Calculated properties

* reaction intermediate of PtH3F3 + SiH4 → PtH4F2 + SiH3F (ligand exchange, gas phase), triplet, whose only reacting bonds are the old Pt-F and the new Si-F: ωB97M-V//ωB97X-D3(BJ) (remark: not checked against measurements; a species has a lower, rearranged form; strong spin-orbit coupling is left out) relative enthalpy ΔH at 298 K (isolated reactants taken as zero) -196.0 kJ/mol
* entrance-channel complex of the gas-phase Ti(CH3O)Br3 + CH3OH → Ti(CH3O)2Br2 + HBr protolysis, multiplicity: singlet: r²SCAN-D4//ωB97X-D3(BJ) (remark: not checked against measurements) relative enthalpy ΔH at 298 K (isolated reactants taken as zero) -53.5 kJ/mol
* reactant complex of the gas-phase protolysis TaH3Cp2 + CH3C(O)OH → TaH2(CH3C(O)O)Cp2 + H2, multiplicity: singlet: ωB97M-V//ωB97X-D3(BJ) (remark: not checked against measurements) relative enthalpy ΔH at 298 K (isolated reactants taken as zero) -37.6 kJ/mol
* entrance-channel complex of the gas-phase W(OH)2F4 + H2O → W(OH)3F3 + HF protolysis, multiplicity: singlet: PBE0-D3(BJ)//ωB97X-D3(BJ) (remark: not checked against measurements) relative enthalpy ΔH at 298 K (isolated reactants taken as zero) -46.8 kJ/mol
* reactant adduct Sc(N(CH3)2)3···NH2 of the gas-phase abstraction leading to Sc(CH3NCH2)(N(CH3)2)2 + NH3, in the doublet electronic state: PW6B95-D3(BJ)//ωB97X-D3(BJ) (remark: not checked against measurements) relative enthalpy ΔH at 298 K (isolated reactants taken as zero) -195.6 kJ/mol
* reactant complex of the gas-phase reaction MoH2Cp2 + Si(OCH3)(OSiH3)3 → MoH(CH3O)Cp2 + SiH(OSiH3)3, singlet; second reactant: a molecular model of a methoxy group; surface modeled: silica: PW6B95-D3(BJ)//ωB97X-D3(BJ) (remark: not checked against measurements) relative enthalpy ΔH at 298 K (isolated reactants taken as zero) -37.9 kJ/mol
* product complex of the gas-phase ligand exchange MoO2F2 + Al(N(CH3)2)3 → MoO2(N(CH3)2)F + Al(N(CH3)2)2F, multiplicity: singlet: r²SCAN-D4//ωB97X-D3(BJ) (remark: not checked against measurements) relative enthalpy ΔH at 298 K (isolated reactants taken as zero) -267.0 kJ/mol
* gas-phase complex formed between TaI5 and (CH3)2NNH2 before protolysis releases HI and leaves Ta(CH3N(CH3)NH)I4, multiplicity: singlet: r²SCAN-D4//ωB97X-D3(BJ) (remark: not checked against measurements) relative enthalpy ΔH at 298 K (isolated reactants taken as zero) -93.6 kJ/mol
* entrance-channel complex of the gas-phase Ta(CH3)2(OH)Cl2 + H2O → Ta(CH3)(OH)2Cl2 + CH4 protolysis, multiplicity: singlet: r²SCAN-D4//ωB97X-D3(BJ) (remark: not checked against measurements) relative enthalpy ΔH at 298 K (isolated reactants taken as zero) -25.4 kJ/mol
* product complex for the gas-phase ligand-exchange reaction WHCl5 + AlH3 → WH2Cl4 + AlH2Cl, multiplicity: singlet: PBE0-D3(BJ)//ωB97X-D3(BJ) (remark: not checked against measurements) relative enthalpy ΔH at 298 K (isolated reactants taken as zero) -213.6 kJ/mol
* reactant complex of the gas-phase protolysis Rh(CH2CHCHCH2)Cp + CH3C(O)OH → Rh(CH2CHCHCH2)(CH3C(O)O) + CpH, multiplicity: singlet: PW6B95-D3(BJ)//ωB97X-D3(BJ) (remark: not checked against measurements) relative enthalpy ΔH at 298 K (isolated reactants taken as zero) -31.6 kJ/mol
* reactant adduct in the vapor-phase ligand-exchange step TaHI4 + BH3 → TaH2I3 + BH2I, multiplicity: singlet: PW6B95-D3(BJ)//ωB97X-D3(BJ) (remark: not checked against measurements) relative enthalpy ΔH at 298 K (isolated reactants taken as zero) -151.5 kJ/mol
* gas-phase complex formed between NbI5 and HN(CH3)2 before protolysis releases HI and leaves Nb(N(CH3)2)I4, multiplicity: singlet: r²SCAN-D4//ωB97X-D3(BJ) (remark: not checked against measurements) relative enthalpy ΔH at 298 K (isolated reactants taken as zero) -88.5 kJ/mol
* post-abstraction complex for SiH3N(CH3)2 + O → SiH3N(CH2)(CH3) + OH (gas phase), spin triplet: PBE0-D3(BJ)//ωB97X-D3(BJ) (remark: not checked against measurements) relative enthalpy ΔH at 298 K (isolated reactants taken as zero) -75.0 kJ/mol
* the reactant complex of the gas-phase reaction Ru(C2H5)Cp(CO)2 + C6H5OH → Ru(OC6H5)Cp(CO)2 + C2H6, singlet; second reactant: a molecular model of a phenolic hydroxyl; surface modeled: an oxidised carbon mask, or a resist: r²SCAN-D4//ωB97X-D3(BJ) (remark: not checked against measurements) relative enthalpy ΔH at 298 K (isolated reactants taken as zero) -22.4 kJ/mol
* product complex for the gas-phase ligand-exchange reaction TaH(CH3O)4 + AlH3 → TaH2(CH3O)3 + AlH2(CH3O), multiplicity: singlet: PBE0-D3(BJ)//ωB97X-D3(BJ) (remark: not checked against measurements) relative enthalpy ΔH at 298 K (isolated reactants taken as zero) -156.0 kJ/mol